Computed values

Crystal	Symmetry	Case	Functional	Mean atomic volume [Å3/atom]
Fe2SSe	P21/m	-3% uniaxial strain along [100]	DFT (PBE)	15.2